Computed values

Experiment gives SnTe (cubic, Fm-3m) an electron affinity of 4.5 eV (298 K).
Q: What does DFT (LDA) give for the (112̄0) cubic SnTe surface (4.4 Å thick)?
A: The electron affinity (EA) is 4.06 eV.

Task: estimate the hybrid DFT (HSE06) result for the (10-10) surface of CoPtCu4 in P-3m1 (13.5 Å film) (remark: doubtful: it includes the strain energy of another functional's geometry).
Answer: surface energy σ 1.51 J/m2

Task: estimate the DFT-PBEsol result for the (112̄0) Ti₄CP₂N surface in #164 (6.3 Å thick).
Answer: D(E) averaged from about 0.2 eV below to about 0.2 eV above EF 0.525 states/eV per atom

Q: What does r2SCAN+SOC give for the (101) surface of Sc3Rh2Pt in P4/mmm (9.1 Å film)?
A: The calculated bandgap energy is 0.00 eV.